* Ti4GeSi7(312) slab (space group I212121): r2SCAN O adsorption energy (r2SCAN) -1.924 eV
* Sm2Fe15Co2 (space group Cm), (110) surface: r2SCAN O adsorption energy (r2SCAN) -1.994 eV
* ScPd5Te (space group P4/mmm), (001) surface: r2SCAN O adsorption energy (r2SCAN) 1.91 eV, E_ads of CO (r2SCAN) -1.40 eV, E_ads(O) − E_ads(CO) (r²SCAN) 3.302 eV
* Sc6MnSb2(10-10) slab (space group P-62m): r2SCAN O adsorption energy (r2SCAN) -3.783 eV
* Zr2TiC3(10-12) slab (space group P-3m1): r2SCAN O adsorption energy (r2SCAN) -0.48 eV
* HfPtZn2(010) slab (space group Cmcm): r2SCAN O adsorption energy (r2SCAN) -0.95 eV, C adsorption energy (r2SCAN) 2.76 eV, carbon adsorption energy minus oxygen adsorption energy with the r2SCAN meta-GGA functional 3.709 eV
* ZrNi5Zn7(001) slab (space group Imm2): r2SCAN O adsorption energy (r2SCAN) -1.23 eV, C adsorption energy (r2SCAN) 1.90 eV, carbon adsorption energy minus oxygen adsorption energy with the r2SCAN meta-GGA functional 3.13 eV
* FeCo4Ga(310) slab (space group C2/m), slab: large: r2SCAN O adsorption energy (r2SCAN) -0.41 eV
* Fe7Al3(510) slab (space group C2/m): r2SCAN O adsorption energy (r2SCAN) -0.72 eV, N adsorption energy (r2SCAN) -0.53 eV, nitrogen adsorption energy minus oxygen adsorption energy with the r2SCAN meta-GGA functional 0.19 eV
* ScPtSi(101) slab (space group Pnma): r2SCAN O adsorption energy (r2SCAN) -1.986 eV
* L12 Ni3Ge(111) slab: r2SCAN O adsorption energy (r2SCAN) 0.17 eV, N adsorption energy (r2SCAN) 0.03 eV, nitrogen adsorption energy minus oxygen adsorption energy with the r2SCAN meta-GGA functional -0.144 eV
* Mn4Co3(3-2-12) slab (space group R-3): r2SCAN O adsorption energy (r2SCAN) -1.21 eV, N adsorption energy (r2SCAN) -1.11 eV, nitrogen adsorption energy minus oxygen adsorption energy with the r2SCAN meta-GGA functional 0.099 eV